Simulation summary

Ti2NbGe2 (space group P4/mbm), (100) surface, 6.8 Å film by r²SCAN => mean distance to the closest neighbouring atom 2.599 Å, geometric slab thickness excluding atomic radii 5.431 Å, smallest interatomic separation 2.582 Å
PbPtHf, (110)-oriented slab, approximately 11 Å thick, with Ge on the outermost Pb sites by GGA-PBEsol => mean distance to the closest neighbouring atom 2.671 Å, geometric thickness (center to center of the outermost atoms) 8.825 Å, minimum distance d_min from a substitution site to any atom in the rest of the slab 2.618 Å